DFT results

Crystal  Space group  Case  Theory  Result  experiment
Mg₂PdAl  P6₃/mmc, no. 194  -  r2SCAN  density ρ 4.200 g/cm3; average nearest-neighbor distance 2.694 angstrom; a-axis lattice constant 4.395 angstrom; c 8.602 angstrom; average of the 11 shortest interatomic distances from the Pd site 2.805 angstrom  -
CsY2TlS4  P-6m2  -  HSE06  density ρ 4.849 g/cm3; average nearest-neighbor distance 2.910 angstrom; a-axis lattice constant 4.048 angstrom; c 15.53 angstrom; average of the 3 shortest interatomic distances from the S site 2.760 angstrom  -
MgMn₅Se₆  P-62m, no. 189  -  HSE06  density ρ 4.329 g/cm3; average nearest-neighbor distance 2.601 angstrom; a-axis lattice constant 7.806 angstrom; c 5.617 angstrom; average of the 5 shortest interatomic distances from the Mn site 2.685 angstrom  -
PbRuO₃  P2₁/m, no. 11  -  HSE06  density ρ 8.797 g/cm3; average nearest-neighbor distance 2.031 angstrom; a-axis lattice constant 6.657 angstrom; cell length b 3.146 angstrom; c 6.750 angstrom; conventional unit cell angle β 107.9 degrees  -
Mn₄FeRu₃Ni₄In₄  P-43m, no. 215  -  r2SCAN  density ρ 9.194 g/cm3; average nearest-neighbor distance 2.637 angstrom; a-axis lattice constant 6.126 angstrom; average of the 14 shortest interatomic distances from the In site 2.829 angstrom  -
Fe₄CoPd₃B₄  Amm2, no. 38  -  r2SCAN  density ρ 8.694 g/cm3; average nearest-neighbor distance 2.125 angstrom; a-axis lattice constant 7.475 angstrom; cell length b 4.431 angstrom; c 7.436 angstrom; average of the 15 shortest interatomic distances from the Pd site 2.610 angstrom  -
Pd₃Co₄Ni  Pm, no. 6  -  PBEsol  density ρ 10.47 g/cm3; average nearest-neighbor distance 2.455 angstrom; a-axis lattice constant 5.254 angstrom; cell length b 2.603 angstrom; c 7.117 angstrom; conventional unit cell angle β 90.21 degrees  -
ZrRh4Au4  I4/mmm  -  r2SCAN  density ρ 14.88 g/cm3; average nearest-neighbor distance 2.784 angstrom; a-axis lattice constant 8.457 angstrom; c 4.027 angstrom; average of the 12 shortest interatomic distances from the Rh site 2.817 angstrom  -
HgPb₃S₃Se  R3m, no. 160  -  r2SCAN  density ρ 8.024 g/cm3; average nearest-neighbor distance 2.928 angstrom; a-axis lattice constant 4.196 angstrom; c 40.61 angstrom; average of the 6 shortest interatomic distances from the Hg site 2.832 angstrom  -
InGaAl₃Sb₅  R3m, no. 160  R3m-ordered, unlike-pair fraction 7%  r2SCAN  density ρ 4.755 g/cm3; average nearest-neighbor distance 2.689 angstrom; a-axis lattice constant 4.420 angstrom; c 108.3 angstrom  -
C₇H₅BrO₂  P2₁, no. 4  -  HSE06+D3  density ρ 1.968 g/cm3; average nearest-neighbor distance 1.184 angstrom; a-axis lattice constant 4.030 angstrom; cell length b 6.039 angstrom; c 13.96 angstrom; conventional unit cell angle β 92.96 degrees  -
W₂Ir₆SiGe₃  I4mm, no. 107  -  r2SCAN  density ρ 17.01 g/cm3; average nearest-neighbor distance 2.645 angstrom; a-axis lattice constant 4.013 angstrom; c 21.42 angstrom; mean first-shell distance at the Ir site 2.810 angstrom  -
Co₄CuAl₃  R-3m, no. 166  -  r2SCAN  density ρ 7.089 g/cm3; average nearest-neighbor distance 2.422 angstrom; a-axis lattice constant 3.975 angstrom; c 19.52 angstrom; mean first-shell distance at the Co site 2.536 angstrom  -
Rb2HgF6  Fm-3m  +0.8% uniaxial strain along [001]  r2SCAN  density ρ 5.052 g/cm3; average nearest-neighbor distance 2.301 angstrom; minimum first-shell coordination distance d_min of Hg 2.086 angstrom; largest Hg–ligand distance in the first coordination shell 2.108 angstrom; mean strain normal to the load axis -0.422 %  -
Ba₂CoMoO₆  Fm-3m, no. 225  -  PBEsol  density ρ 6.850 g/cm3; average nearest-neighbor distance 2.124 angstrom; a-axis lattice constant 7.987 angstrom; average of the 6 shortest interatomic distances from the Co site 2.061 angstrom  a = 8.086 Å
NiCuAl₂  Cmme, no. 67  -  r2SCAN  density ρ 5.877 g/cm3; average nearest-neighbor distance 2.503 angstrom; a-axis lattice constant 5.206 angstrom; cell length b 7.517 angstrom; c 5.088 angstrom; average of the 14 shortest interatomic distances from the Ni site 2.722 angstrom  -